Simulation summary

* FeCo<sub>5</sub> in P4/mmm, (101) surface, 14.3 Å thin film: HSE12 (remark: doubtful: the run may have ended in a false, metastable or unconverged electronic or spin state) density of states within about 0.2 eV of the Fermi level 0.191 states/eV per atom, spin polarisation near the Fermi level 4.67 %
* In8PAs7 in Cm, Sb substituting for As (site 4 of 7), 1 in 21: HSE06 hybrid DFT (remark: doubtful: it includes the strain energy of another functional's geometry) substitution energy 0.4 eV